InGaZnO₄ in a low-density amorphous state at 4.75 g/cm³, O atom (bonded to 2 In, 1 Ga and 1 Zn; 2.87 Å from the defect) at an O vacancy (charge +2; the missing O was bonded to 1 In, 1 Ga and 1 Zn; nearest metals Ga at 2.1 Å, In at 2.5 Å, Zn at 2.5 Å, In at 3.3 Å and Ga at 3.4 Å) | LAK on r²SCAN geometries (remark: such values missed their lab check; a learned potential made the glass) | ¹⁷O C_Q 3.41 MHz
amorphous In-Ga-Zn oxide (In:Ga:Zn = 3:1:2), O atom (neighbours Ga at 1.87 Å (which has 4 O), In at 2.17 Å (5 O), In at 2.21 Å (6 O); 2.96 Å from the defect) at an O vacancy (charge 0; the missing O was bonded to 1 In, 1 Ga and 2 Zn; nearest metals Ga at 1.7 Å, Zn at 1.8 Å, Zn at 1.9 Å, In at 2.6 Å and Ga at 3.3 Å) | r2SCAN meta-GGA (remark: such values missed their lab check; a learned potential made the glass) | ¹⁷O C_Q 3.83 MHz | quadrupolar asymmetry parameter ηQ 0.39
amorphous In-Ga-Zn oxide (In:Ga:Zn = 4:1:1), O atom (bonded to 3 In at 2.07 to 2.13 Å), defect-free, quenched sample 2 | HSE06 on r²SCAN geometries (remark: such values missed their lab check; a learned potential made the glass) | ¹⁷O C_Q 4.23 MHz
amorphous mixed oxide of indium, gallium and zinc in the atomic proportions 1:2:1, O atom (bonded to 1 In and 3 Ga; 2.83 Å from the defect) at an O vacancy holding one H (charge +1; as H on metal; the missing O was bonded to 1 In and 2 Ga; nearest metals Ga at 1.8 Å, In at 1.9 Å, Ga at 2.2 Å, Ga at 3.6 Å and Ga at 3.7 Å) | r2SCAN meta-GGA (remark: such values missed their lab check; a learned potential made the glass; includes a lasting rearrangement of the glass; the sign means little, as η is near 1) | ¹⁷O C_Q 4.21 MHz | quadrupolar asymmetry parameter ηQ 0.96